First-principles data

bare monoclinic HfO2(001), C atom (bonded to 3 H and N; one of 8 alike) of intact adsorbed Hf(NMe2)4, coverage 0.95 per nm² | r2SCAN ΔSCF on r2SCAN+rVV10 geometries (remark: its lab check passed, but had no case like this; the surface is metastable, as it has a lower form; partly dissociated, with a bond stretched by over 18%; includes a rearrangement of the slab) | BE(C 1s) relative to E_vac of the surface prior to adsorption (single-line experimental calibration) 290.38 eV
bare AlN (10-10) substrate, C atom (in C2H5Zn; bonded to 2 H, C and Zn) of the adsorbed product of the step ZnEt2 → ZnEt* + Et*, adsorption density 1.08 nm⁻² | HSE06 ΔSCF on r2SCAN+rVV10 geometries (remark: its lab check passed, but had no case like this; the product may have lower forms) | BE(C 1s) relative to E_vac of the surface prior to adsorption (single-line experimental calibration) 289.19 eV
clean (110) surface of molybdenum, C atom (in C4H11NSi; bonded to 2 H, N and C) of reacted SiH3(NEt2) (split into C4H11NSi (on Mo) and 2 × H (on Mo)), adsorption density 0.89 nm⁻² | r2SCAN ΔSCF on r2SCAN+rVV10 geometries (remark: its lab check passed, but had no case like this; other products may be lower) | C 1s core-level binding energy (CLBE, Fermi-level reference, aligned to one measured peak) 285.87 eV
amorphous SiO2 surface at a coverage of 4.1 F atoms per nm², C atom (bonded to 2 H and 2 C; one of 2 alike) of intact adsorbed BuNH2, adsorption density 0.69 nm⁻² | PBEsol ΔSCF on r2SCAN+rVV10 geometries (remark: its lab check passed, but had no case like this; one small patch, and a learned potential made the glass; the surface is metastable, as it has a lower form) | BE(C 1s) relative to E_vac of the surface prior to adsorption (single-line experimental calibration) 291.11 eV
(001)-oriented monoclinic ZrO2 after surface hydroxylation (7.5 × 10¹⁴ OH/cm² in bridging sites), C atom (in C9H21O3Ti; bonded to H, O and 2 C; one of 3 alike) of the adsorbed product of the step O-H* + Ti(OiPr)4 → O-Ti(OiPr)3* + iPrOH, adsorption density 0.93 nm⁻² | PBEsol ΔSCF on r2SCAN+rVV10 geometries (remark: its lab check passed, but had no case like this; the product may have lower forms) | BE(C 1s) relative to E_vac of the surface prior to adsorption (single-line experimental calibration) 291.35 eV
bare Si(100), with buckled dimers (p(2×2)), C atom (bonded to 3 H and Pt; C-Pt 2.12 Å; one of 2 alike) of intact adsorbed Pt(MeCp)Me3, coverage 0.85 per nm² | PBEsol ΔSCF on r2SCAN+rVV10 geometries (remark: its lab check passed, but had no case like this; partly dissociated, with a bond stretched by over 18%; at best metastable, as a reacted form is lower) | BE(C 1s) relative to E_vac of the surface prior to adsorption (single-line experimental calibration) 288.11 eV
(0001)-oriented wurtzite-phase ZnO, surface-hydroxylated to 5.6 bridging OH groups/nm², C atom (bonded to 2 H, C and Zn, and to Zn of the surface) of intact adsorbed ZnEt2, adsorption density 0.92 nm⁻² | HSE06 ΔSCF on r2SCAN+rVV10 geometries (remark: its lab check passed, but had no case like this; the slab has an unscreened polarization field; the slab's own field lowers the top's lines by roughly 0.2 eV against the substrate's; at best metastable, as a reacted form is lower; a bond of the surface opens) | BE(C 1s) relative to E_vac of the surface prior to adsorption (single-line experimental calibration) 287.70 eV
α-Al2O3 with a hydroxylated (0001) facet carrying terminal OH at 5.1 nm⁻² and bridged OH at 5.1 nm⁻², C atom (in C9H24HfN3; bonded to 3 H and N; one of 3 alike) of the adsorbed product of the step O-H* + Hf(NEtMe)4 → O-Hf(NEtMe)3* + HNEtMe, adsorption density 0.73 nm⁻² | PBEsol ΔSCF on r2SCAN+rVV10 geometries (remark: its lab check passed, but had no case like this; the product may have lower forms) | BE(C 1s) relative to E_vac of the surface prior to adsorption (single-line experimental calibration) 290.28 eV